| formula | case | functional | remark | E<sub>frag</sub> (3 + 2 atoms, fragments adsorbed) [eV] |
|---|---|---|---|---|
| 5-atom Rh cluster on hydroxylated monoclinic HfO<sub>2</sub>(-111), with 2.3 terminal OH and 2.3 bridging OH per nm² | most stable structure located, not reacted with the substrate | rev-vdW-DF2 | the same calculation in r2SCAN+rVV10 missed its lab check; rests on an intact structure that is metastable against reacting with the surface | 3.03 |
| a 5-atom Zn cluster on TiN(111), with a full layer of NH in the places of the next N | lowest form found, unreacted with the surface | GGA-PBEsol | the same calculation in r2SCAN+rVV10 missed its lab check; includes a change of depth between the clusters; an idealized termination | 1.56 |